ωB97M-V/SMD//B3LYP-D4 gives the aqueous cleavage of the Si-H bond of Si(OH)3-H by F⁻ (3 further explicit waters, etchant at 1 mol/L, associative path) (remark: this method missed its lab check; in ωB97M-V/SMD it lies below a neighboring minimum, so is no barrier from that side) a ΔG‡ for H transfer via TS3 measured from the separated reactants at 25 °C of 48.5 kJ mol⁻¹. r²SCAN-D4/SMD//B3LYP-D4 predicts that the aqueous cleavage of the B-O bond of BF2-OSi(OH)3 (a cluster model of borosilicate glass) by acid hydrolysis with H3O⁺ (3 further explicit waters, etchant at 1 mol/L, associative path) (remark: this method missed its lab check; no saddle was found, so a constrained structure stands in for it; probably too high, as the hydronium must stay beside the bond) has a G(TS3, B-O breaking + H transfer) − G(separated reactants) at 25 °C of 41.9 kJ mol⁻¹. r²SCAN-D4/SMD//B3LYP-D4 predicts that HF-mediated Si–Ge bond scission in the SiGe model cluster Si(SiH3)2(OH)-GeH3 in water (associative pathway, 3 additional explicit waters, etchant concentration 1 mol/L) (remark: this method missed its lab check; in ωB97M-V/SMD it lies below a neighboring minimum, so is no barrier from that side) has a ΔG‡ of TS3 (step with 2 H transfers) with respect to the separated reactants at 25 °C of 46.9 kJ mol⁻¹. LC-ωPBE-D3(BJ)/SMD//B3LYP-D4 gives aqueous Si-Si bond breaking by H2O with the aid of 1,2-diaminoethane for silicon modeled as a Si(OH)3-SiH3 cluster (associative pathway, 3 additional explicit waters, etchant concentration 1 mol/L) (remark: this method missed its lab check; a structure keeps a stray imaginary mode) a ΔG‡ for H transfer via TS3 measured from the separated reactants at 25 °C of 20.7 kJ mol⁻¹.